With r2SCAN meta-GGA, we obtain for intermetallic Rh3Sn [I4/mmm] a formation energy of -0.3 eV/atom.
With DFT (PBEsol), we obtain for intermetallic BaLaAu2Sn2 [P-3m1] a formation energy of -0.8 eV/atom.
With r2SCAN meta-GGA, we obtain for Ti4AlCN2 [P63/mmc] a formation energy of -1.4 eV/atom.
Calculations on vanadium molybdenum silicide (VMoSi4) [Cmme] with HSE06 hybrid DFT yield a formation energy of -0.5 eV/atom.
Calculations on intermetallic Ta5Ru6Pt [Immm] with DFT (PBEsol) yield a formation energy of -0.4 eV/atom.
Calculations on Ta6NbWC4N4 [Fmm2] with N12 (remark: doubtful: it includes the strain energy of another functional's geometry) yield a formation energy of -0.6 eV/atom.
With SevenNet-l3i5 (machine-learned potential), we obtain for zirconium niobium aluminum carbide (ZrNbAlC) [P-6m2] a formation energy of -0.6 eV/atom.
Calculations on intermetallic Sc3CoCu2 [Cmmm] with r2SCAN meta-GGA (remark: doubtful: it includes the strain energy of another functional's geometry) yield a formation energy of -0.3 eV/atom.
With HSE06 hybrid DFT, we obtain for intermetallic ScAuSn [P-62m] a formation energy of -0.7 eV/atom.
With SevenNet-l3i5 (machine-learned potential), we obtain for HfZr2Se3Te3 [Cm] (remark: doubtful: it includes the strain energy of another functional's geometry) a formation energy of -1.1 eV/atom.
With DFT (PBEsol), we obtain for yttrium bismuth copper oxide (YBi2Cu3O6) [C2/m] a formation energy of -1.4 eV/atom.
Calculations on yttrium gold silicide (YAuSi) [P-62m] with TM (remark: doubtful: it includes the strain energy of another functional's geometry) yield a formation energy of -0.9 eV/atom.
With r2SCAN meta-GGA, we obtain for In3GaScAlP6 [C2] a formation energy of -0.6 eV/atom.
With DFT (PBEsol), we obtain for ordered MgZnSn0.5Si0.5O4 [C2/m] a formation energy of -2.2 eV/atom.
With DFT (PBEsol), we obtain for Ag3TeSe2SF [Cm] a formation energy of -0.3 eV/atom.
Calculations on intermetallic YNi2Zn4 [I4/mmm] with MS0 (remark: doubtful: it includes the strain energy of another functional's geometry) yield a formation energy of -0.3 eV/atom.